Q: What does PET-OMat-S (machine-learned potential) give for W5MoN6 (No. 187) (remark: without LO-TO splitting)?
A: The highest zone-center phonon frequency is 464 cm-1.

Q: What does DFT (PBEsol) give for WCu (P4/nmm) (remark: without LO-TO splitting)?
A: The highest zone-center phonon frequency is 225 cm-1.

Task: estimate the DFT (PBEsol) result for Ca3HgO4 (No. 123) (remark: without LO-TO splitting).
Answer: highest zone-center phonon frequency 473 cm-1

Q: What does PET-OMAD-S (machine-learned potential) give for Ti5Pt3Si8 (No. 6) (remark: without LO-TO splitting)?
A: The highest zone-center phonon frequency is 459 cm-1.